Calculated properties

* 4H-SiC, Si vacancy, 4H polytype, charge -1, spin 3/2, on the hexagonal site of Si, about C3v symmetry, nucleus: C with 3 Si at 1.83 Å, with the most spin, mean of 4 alike: DD-PBE0 on HSE06 geometries isotropic ¹³C hyperfine coupling a 41.9 MHz, axial ¹³C hyperfine coupling b (A∥ = a + 2b) 17.1 MHz, net spin on the atom (in its Voronoi cell) 0.588 electrons